Calculated properties

capacitor stack at 0 V (film: wurtzite Al0.67Sc0.33N (0001), both electrodes: Ti-terminated TiB2 (0001)), film thickness: 8 cation planes, alloy order: zigzag minority-cation chains, electrodes: AlB2-type TiB2 strained to the film, interfaces: abrupt, single domain
functional: PBEsol with a finer k-mesh on r2SCAN+rVV10 geometries
remark: the same calculation in r2SCAN+rVV10 missed its lab check; the electrode is strained by up to 6.8%; sensitive to spin; includes any change in the interface's bonding
switching-induced shift of the electron injection barrier (P away from minus toward the electrode): -1.03 eV

gas-phase dissociative ionization e⁻ + GeCl(OMe) → GeCl⁺ + OCH3 + 2 e⁻
functional: PBE0-D3(BJ)//ωB97X-D3(BJ)
remark: not checked against measurements
thermodynamic threshold energy at 0 K: 11.17 eV